- titanium monotelluride (P6_3/mmc): r²SCAN maximum spin moment within an atomic sphere 1.33 Bohr magnetons, min E(other magnetic orders) − min E(altermagnetic orders) -138 meV per magnetic atom